SiBiTe3, Sn dopant on a Bi site in a sheet, x_Sn = 25%; r²SCAN; height between the outermost atoms: 4.000 Å; mean distance from the doped site to its 6 nearest neighbours: 3.112 Å; change in area per atom: -1.056 %